compound  symmetry  system  theory  remark  defect formation energy [eV]
La2Co4Ge3As  P4mm  neutral As interstitial, 30-atom cell, from the pure elements  PBEsol  -  2.55
Zn3HgCd4Se8  Cm  neutral V_Se defect (site 5 of 8), relative to the pure elements, supercell of 32 atoms  PBEsol  -  3.01
TaCaBa2O6  C2/m  neutral V_Ba defect, relative to the pure elements, supercell of 30 atoms  AM05  doubtful: it includes the strain energy of another functional's geometry  8.98
YSc4InN6  P-3m1  neutral H interstitial, 36-atom cell, from the pure elements  MACE-MPA-0 (machine-learned potential)  -  0.51
Ni8Y3Mg  Cm  neutral V_Y defect (next to 3 Mg, 12 Ni and 1 Y), relative to the pure elements, supercell of 36 atoms  BEEF-vdW  doubtful: it includes the strain energy of another functional's geometry  2.03
AlZr2N  R-3m  neutral V_Zr defect, relative to the pure elements, supercell of 52 atoms  r²SCAN  doubtful  2.97
ScIn2CrS6  R3  neutral Cr-on-Sc antisite, 40-atom cell, from the pure elements  r2SCAN+rVV10  -  3.12
Rh4YSr2Sb3  P-4m2  neutral V_Rh defect (site 3 of 3), relative to the pure elements, supercell of 30 atoms  r²SCAN  -  0.92